formula  space group  theory  absorption cross section per unit volume of a small sphere in water from 400 to 700 nm [μm²/μm³]  absorption cross section per unit volume of a small sphere in water from 700 to 1350 nm [μm²/μm³]
Pd8AuIn2 intermetallic  C2/m  r2SCAN  20  4.8
Mg2NbPd3 intermetallic  P4/mmm  r2SCAN  19  4.2
Y2TeSe  R3m  r2SCAN+rVV10  25  7.0
TiNb14Sn intermetallic  P4/mmm  r2SCAN  13  3.6
ytterbium indium carbide (Yb3InC)  Pm-3m  r2SCAN  16  12
TiPdPt6 intermetallic  P4/mmm  r2SCAN  8.1  3.2
lanthanum zinc phosphide (La2ZnP4)  P-4m2  r2SCAN  14  9.3
Mg2InGa2  P4/mbm  r2SCAN  8.4  1.1
Ag6SeF5  C2/m  r2SCAN  10  7.1
WIr3 intermetallic  Pmmn  r2SCAN  6.2  2.7
Ce2Ir3Cu  R-3m  r2SCAN  11  3.3
LaCuAl11 intermetallic  C2/m  r2SCAN  6.9  1.5
La3TeS2  P-3m1  r2SCAN+rVV10  30  15
scandium iridium boride (ScIr3B3)  P6_3/m  r2SCAN  12  5.4
EuZn13  Fm-3c  r2SCAN  7.9  2.8
Ta6RhPt5  Immm  r2SCAN  13  5.1